Simulation summary

At the r²SCAN+rVV10 level, PdGa₂Br₄Cl₄ (C2/m, monoclinic) shows a formation energy of -1.0 eV per atom.
According to r2SCAN meta-GGA, ordered Hf₀.₈Ti₀.₂N (R-3m, rhombohedral) has a formation energy of -1.9 eV per atom.
At the r2SCAN meta-GGA level, BaMg₂PtSi (I4mm, tetragonal) shows a formation energy of -0.6 eV per atom.
According to r2SCAN meta-GGA, Mg₂PtO₄ (Imma, orthorhombic) has a formation energy of -2.0 eV per atom.
According to r2SCAN meta-GGA, Fe₃Co₇ (C2/m, monoclinic) has a formation energy of -0.1 eV per atom.
At the r²SCAN+rVV10 level, ScTeCl (Pmmn) shows a formation energy of -1.9 eV per atom.
According to r²SCAN+U, CoFeRhO4 (P4122) has a formation energy of -1.4 eV per atom.
According to r2SCAN meta-GGA, tetragonal Mo₂NiB₂ has a formation energy of -0.4 eV per atom.
According to r2SCAN meta-GGA, Na₂MgCdCl₆ (R3, rhombohedral) has a formation energy of -1.9 eV per atom.
At the r²SCAN+rVV10 level, C₁₆H₁₀CdCl₂N₁₀S₂ (P-1, triclinic) shows a formation energy of 0.0 eV per atom.
According to r²SCAN+rVV10, C₁₂H₂₄CdN₁₀O₁₀ (P-1, triclinic) has a formation energy of -0.5 eV per atom.
According to r2SCAN meta-GGA, PaAsSe (I4/mmm) has a formation energy of -1.3 eV per atom.